Computed values

r²SCAN+SOC gives the (111) face of cubic Y6Al2C (Fm-3m, #225) (22.1 Å film) (remark: doubtful: it includes the strain energy of another functional's geometry) a surface formation energy of 1.07 J/m2.
DFT-LDA gives the (001) surface of PtPd8Sn2 (Immm) (17.8 Å film) (remark: doubtful: it includes the strain energy of another functional's geometry) a surface formation energy of 1.84 J/m2.
HSE06 hybrid DFT gives the (11-20) face of hexagonal LiBaBi (P63/mmc, #194) (9.9 Å film) a surface formation energy of 0.61 J/m2.
PBEsol+D3(BJ) predicts that the (10-10) surface of UPdSn (P63/mmc) (8.5 Å film) (remark: doubtful: it includes the strain energy of another functional's geometry) has a surface formation energy of 2.14 J/m2.
PBEsol+SOC gives the (101) face of tetragonal UNiSb2 (P4/nmm, #129) (7.7 Å film) a surface formation energy of 1.16 J/m2.
r2SCAN meta-GGA predicts that the (110) face of cubic HfPdZn2 (F-43m, #216) (4.4 Å film) has a surface formation energy of 1.47 J/m2.
HISS gives the (110) face of monoclinic Rb3As2 (C2/c, #15) (12.6 Å film) (remark: doubtful: it includes the strain energy of another functional's geometry) a surface formation energy of 0.16 J/m2.
HISS predicts that the (110) face of tetragonal MnFe2Ni (P4mm, #99) (3.4 Å film) (remark: doubtful: it includes the strain energy of another functional's geometry) has a surface formation energy of 0.58 J/m2.
DFT (PBEsol) gives the (100) surface of NaMg2InSe4 (I-42m) (12.5 Å film) a surface formation energy of 0.58 J/m2.
HSE06 hybrid DFT gives the (010) surface of Mg3Zn3S5Se (Cm) (17.7 Å film) a surface formation energy of 0.54 J/m2.
r2SCAN meta-GGA predicts that the (001) face of orthorhombic CuSn2 (Pnma, #62) (17.6 Å film) has a surface formation energy of 0.38 J/m2.
vdW-DF3-opt1 predicts that the (100) face of orthorhombic BiF3 (Pnma, #62) (9.8 Å film) (remark: doubtful: it includes the strain energy of another functional's geometry) has a surface formation energy of 0.73 J/m2.
r²SCAN+rVV10 predicts that the (111) face of L12 AgCu3 (Pm-3m, #221) (6.4 Å film) (remark: doubtful: it includes the strain energy of another functional's geometry) has a surface formation energy of 1.59 J/m2.
HISS predicts that the (101) face of tetragonal Zr2N2O (I4/mmm, #139) (11.3 Å film) (remark: doubtful: it includes the strain energy of another functional's geometry) has a surface formation energy of 1.11 J/m2.
EAM (force field) predicts that the (0001) face of rhombohedral Ta2W5 (R-3m, #166) (12.9 Å film) has a surface formation energy of 3.10 J/m2.
DFT (PBEsol) predicts that the (100) face of tetragonal MnCo5Ga2 (I4/mmm, #139) (4.0 Å film) has a surface formation energy of 1.98 J/m2.
HSE06 hybrid DFT predicts that the (11-20) face of trigonal HfTi2MoN4 (P-3m1, #164) (5.9 Å film) (remark: doubtful: it includes the strain energy of another functional's geometry) has a surface formation energy of 2.02 J/m2.
DFT-LDA predicts that the (100) face of tetragonal Sn4PSe3 (I4/mmm, #139) (14.5 Å film) (remark: doubtful: it includes the strain energy of another functional's geometry) has a surface formation energy of 0.35 J/m2.
r²SCAN+SOC predicts that the (10-10) face of hexagonal VRu3 (P63/mmc, #194) (4.7 Å film) has a surface formation energy of 2.60 J/m2.
DFT (PBEsol) gives the (110) face of tetragonal Rb2HgO2 (I4/mmm, #139) (11.6 Å film) a surface formation energy of 0.16 J/m2.
DFT (PBEsol) gives the (110) face of monoclinic Y8Zn2In (C2/m, #12) (14.4 Å film) a surface formation energy of 1.15 J/m2.
DFT-LDA predicts that the (11-20) face of trigonal CdHgSSe (P3m1, #156) (6.3 Å film) (remark: doubtful: it includes the strain energy of another functional's geometry) has a surface formation energy of 0.37 J/m2.
DFT (PBEsol) predicts that the (11-20) face of trigonal Co4NiCu (P3m1, #156) (3.7 Å film) has a surface formation energy of 2.75 J/m2.
r2SCAN meta-GGA predicts that the (110) surface of Ti3TaIn2 (P4/mmm) (9.3 Å film) has a surface formation energy of 1.80 J/m2.